First-principles data

We ran transition-state theory on HSE06-D3(BJ)//r2SCAN+rVV10 on the etch step (*O)SiF3 + HCl(g) → *OH + SiClF3(g) (HCl breaking the last Si-O back bond; once the site has reacted with 1 HF) on hydroxylated low-quartz SiO2(0001) with 9.7 geminal Si-OH per nm² (surface area of 1.44 nm² per cell) (remark: r2SCAN+rVV10 missed its lab check on barriers) and found that its log10 of the reaction rate per free site (s⁻¹) from the gas at 1 Torr and 25 °C is -22.7, its log10 of the reaction rate per free site (s⁻¹) from the gas at 1 Torr and 250 °C is -12.1, its log10 of the reaction rate per free site (s⁻¹) from the gas at 1 Torr and 600 °C is -6.4, its common logarithm of the elementary-step rate constant in s⁻¹ at 25 °C, referenced to the adsorbed state is -16.9, its common logarithm of the elementary-step rate constant in s⁻¹ at 250 °C, referenced to the adsorbed state is -4.5 and its common logarithm of the elementary-step rate constant in s⁻¹ at 600 °C, referenced to the adsorbed state is 2.1. We ran transition-state theory on ωB97M-V//r2SCAN+rVV10 with a CCSD(T) cluster correction on the reaction Si3H8(g) + H* → SiH3* + Si2H6(g) (exchange with a surface group; the molecule's Si atom gives one of its own H atoms to the leaving group, and takes the surface's) at a surface Si atom at a step's edge on hydrogen-covered silicon (001)-2×1 surface containing nonrebonded SB steps (A = 4.73 nm² per surface cell) (remark: not checked against measurements) and found that its log10 of the reaction rate per free site in s⁻¹ from the gas at 1 Torr and 400 °C is -9.0, its log10 of the reaction rate per free site in s⁻¹ from the gas at 1 Torr and 600 °C is -6.6, its log10 of the reaction rate per free site in s⁻¹ from the gas at 1 Torr and 800 °C is -5.0, its log10 of the reaction rate per free site in s⁻¹ from the gas at 1 Torr and 1000 °C is -3.9, its log k (base 10, s⁻¹) referenced to the adsorbed state, T = 400 °C is -0.7 and its log k (base 10, s⁻¹) referenced to the adsorbed state, T = 600 °C is 2.4. When the reaction PH3(g) → PH2* + H* (dissociative adsorption) at the two atoms of one dimer (bare Si and bare Si) on clean Si(001)-(2×1) with a single substitutional Ge in the top layer, at the nearest equivalent site not directly bonded to the reaction site (A = 2.36 nm² per surface cell) is calculated with transition-state theory on rev-vdW-DF2//r2SCAN+rVV10 (remark: r2SCAN+rVV10 missed its lab check on barriers), the log10 of the reaction rate per free site in s⁻¹ from the gas at 1 Torr and 600 °C is 4.5, the log10 of the reaction rate per free site in s⁻¹ from the gas at 1 Torr and 800 °C is 4.2 and the log10 of the reaction rate per free site in s⁻¹ from the gas at 1 Torr and 1000 °C is 4.0. When the etch step (*Ge)2(*GeCl)GeCl + MeOH(g) → (*Ge)2(*GeCl)Ge(OCH3) + HCl(g) (MeOH replacing Cl) on Ge(100)(2×1) with two Cl atoms per dimer (one on each Ge) (simulation cell of 1.28 nm²) is calculated with transition-state theory on RPBE//r2SCAN+rVV10 (remark: r2SCAN+rVV10 missed its lab check on barriers; the products lie above the transition state; the saddle may be that of another motion), the log10 of the reaction rate per free site in s⁻¹ from the gas phase at 1 Torr and 25 °C is -15.8, the log10 of the reaction rate per free site in s⁻¹ from the gas phase at 1 Torr and 250 °C is -8.5 and the log10 of the reaction rate per free site in s⁻¹ from the gas phase at 1 Torr and 600 °C is -4.5. We ran transition-state theory on RPBE//r2SCAN+rVV10 on the etch step (*N)SiF3 + PF5(g) → *N(PF4) + SiF4(g) (PF5 breaking the last Si-N back bond; once the site has reacted with 2 HF; the site also has a dative bond) on NH2/NH-terminated β-Si3N4(0001) (6.0 and 6.0 nm⁻², respectively) (surface area of 1.50 nm² per cell) (remark: r2SCAN+rVV10 missed its lab check on barriers; a higher saddle may lie on the way; other bonds change too; the reference surface relaxed to a lower form) and found that its log10 of the reaction rate per free site (s⁻¹) from the gas at 1 Torr and 25 °C is -46.0, its log10 of the reaction rate per free site (s⁻¹) from the gas at 1 Torr and 250 °C is -26.5 and its log10 of the reaction rate per free site (s⁻¹) from the gas at 1 Torr and 600 °C is -15.9.